{"formula": "O(2×2)/Ru(0001) surface with hcp-site O at 1/4 ML coverage", "case": "surface Ru atom (bonded to 9 Ru, and to N of the adsorbate; 1.2 Å below the adsorbate-free surface's top heavy atom) beside reacted NF3 (split into FN (on Ru) and 2 × F (on Ru)), coverage 0.99 × 10¹⁴ cm⁻²", "xc": "r2SCAN+rVV10", "remark": "other products may be lower", "min. Ru-Ru bond distance [angstrom]": 2.59, "longest Ru–Ru bond [angstrom]": 2.72, "bond length between surface Ru and adsorbate N [angstrom]": 1.97}